Calculated properties

| compound | space group | system | functional | remark | result |
|---|---|---|---|---|---|
| MgTe | F-43m | (331) surface | DFT (r2SCAN) | may be polar | surface energy γ 0.56 J m-2 |
| CdGaSbTe | R3m, no. 160 | - | r2SCAN+rVV10 | - | modulus of rigidity (G) 23 GPa; Young's modulus (Y) 59 GPa |
| Co3Ga4Mn | P4/mmm, no. 123 | - | DFT (r2SCAN) | - | enthalpy of formation -0.18 eV atom⁻¹ |
| Ni2PbSi | P21/c, no. 14 | ISPIN = 1 | DFT (r2SCAN) | - | mass density 9.66 g/cm3; E_coh 4.36 eV atom⁻¹; density of states at the Fermi level 0.459 per eV per atom |
| CCo3GeSc | P6/mmm, no. 191 | - | DFT (r2SCAN) | - | K0 211 GPa |
| BaFe2O12Se4 | P2/c, no. 13 | - | hybrid DFT (HSE06) | - | calculated smallest direct band-gap energy Eg,dir 3.52 eV; mass density 4.41 g/cm3; energy relative to competing phases -22 meV/atom |
| FeS8Ta4 | P63/mmc, no. 194 | - | DFT (r2SCAN) | - | V/N 18.2 Å³ per atom |
| H6La2Mn | Fm-3m, no. 225 | - | DFT (r2SCAN) | - | largest local moment 0.26 μB; saturation magnetization 0.07 T; magnitude of the spin polarisation P at the Fermi energy 52 %; energy advantage of parallel spin alignment over the best alternative arrangement 21 meV per magnetic atom |
| AgF5Mg2 | Cmmm, no. 65 | - | hybrid DFT (HSE06) | - | enthalpy of formation -3.00 eV atom⁻¹ |
| SeSi2 | Imma, no. 74 | - | r2SCAN+rVV10 | - | enthalpy of formation -0.11 eV atom⁻¹ |
| Sr2CuTeO6 | I4/m | - | the spin-polarised Bethe-Salpeter equation (on G0W0's levels from HSE06) | - | lowest d–d excitation energy from the Bethe–Salpeter equation 1.10 eV |
| AsSc2Se | P63/mmc, no. 194 | - | r2SCAN+rVV10 | - | enthalpy of formation -1.74 eV atom⁻¹ |